Simulation summary

## non-crystalline HfO$_2$ with 6.7 surface OH groups per square nanometer, HfCl4 adsorbed on a full inhibitor layer of acetylacetone (enol) (bound by Hacac + OH* → C5H7O2* + H2O; 3.3 per nm²), less one molecule per cell,, in-plane cell area 1.19 nm²
r2SCAN+rVV10 results
remark: not checked against measurements; one patch of a glass that a learned potential made
adsorption energy for molecular (undissociated) adsorption, negative if favorable: -1.38 eV